Calculated properties

| compound | symmetry | case | theory | proportion of lattice thermal conductivity due to interband phonon tunnelling at 300 K (Boltzmann transport, machine-learned interatomic potential) [%] | τ_4ph⁻¹/τ_tot⁻¹ for heat-carrying phonons at T = 300 K (machine-learned potential, Boltzmann equation) [%] | MLIP-BTE mean free path Λ_50 at 50% thermal conductivity accumulation at 300 K [nm] | a-axis lattice thermal conductivity at 300 K (BTE, machine-learned potential) [W/mK] | lattice contribution to the thermal conductivity along b at 300 K (Boltzmann transport, ML interatomic potential) [W/mK] | lattice thermal conductivity along the c axis at 300 K (BTE, MLIP) [W/mK] |
|---|---|---|---|---|---|---|---|---|---|
| Rb3CuO3 | P2_1/c | temperature: 300 | Boltzmann equation in PET-MAD, on a structure that the potential relaxed and DFT didn't | 46.00 | 20.0 | 3.4 | 0.61 | 0.72 | 0.71 |
| RaPdO3 | P63cm | temperature: 300 | Boltzmann equation in PET-MAD, on a structure that the potential relaxed and DFT didn't | 4.22 | 7.8 | 20.8 | 1.89 | 1.89 | 19.09 |